PET-OMAD-S (machine-learned potential) predicts that tetragonal HfZrN2O (No. 107) has an elastic constant C44 of 18.46 GPa, a Hill-averaged Poisson ratio of 0.385, a polycrystalline longitudinal sound velocity of 5.920 km/s, a transverse elastic wave velocity in the polycrystal of 2.558 km/s and a Debye temperature from elastic wave velocities of 333.0 K. PET-OMAD-S (machine-learned potential) predicts that rhombohedral Ba2AgAs (No. 166) has an elastic constant C44 of 15.98 GPa, a Hill-averaged Poisson ratio of 0.294, a polycrystalline longitudinal sound velocity of 2.749 km/s, a transverse elastic wave velocity in the polycrystal of 1.484 km/s and a Debye temperature from elastic wave velocities of 146.6 K. SevenNet-0 (machine-learned potential) gives rhombohedral AgCu2Sn4 (No. 166) an elastic constant C44 of 17.24 GPa, a Hill-averaged Poisson ratio of 0.405, a polycrystalline longitudinal sound velocity of 3.245 km/s, a transverse elastic wave velocity in the polycrystal of 1.294 km/s and a Debye temperature from elastic wave velocities of 155.8 K. EAM (force field) predicts that trigonal CoNiCuAl3 (No. 156) has an elastic constant C44 of 22.60 GPa, a Hill-averaged Poisson ratio of 0.381, a polycrystalline longitudinal sound velocity of 4.618 km/s, a transverse elastic wave velocity in the polycrystal of 2.022 km/s and a Debye temperature from elastic wave velocities of 286.6 K.